Simulation summary

| Crystal | System | Method | Remark | D_0 [eV] |
|---|---|---|---|---|
| gas-phase dissociation YCl2(NHtBu) → YCl2 + NHtBu | - | r2SCAN-D4//ωB97X-D3(BJ) | not checked against measurements | 3.94 |
| the gas-phase dissociation Fe(acac)3 → Fe(acac)2 + acac | acac: acetylacetonato | r2SCAN-D4//ωB97X-D3(BJ) | not checked against measurements | 2.46 |
| gas-phase dissociation TaCl4(Me-amd) → TaCl3(Me-amd) + Cl | Me-amd: N,N'-dimethylacetamidinato | ωB97M-V//ωB97X-D3(BJ) | not checked against measurements | 3.79 |
| the gas-phase dissociation Mo(EtCp) → Mo + EtCp | - | CCSD(T)//ωB97X-D3(BJ) | not checked against measurements | 2.30 |